Crystal, Space group, Method, Mixing energy relative to Ta and Ti in the Im-3m structure [meV atom⁻¹]
cubic Ta3Ti, "Fm-3m, #225", PET-OMat-S (machine-learned potential), 25.60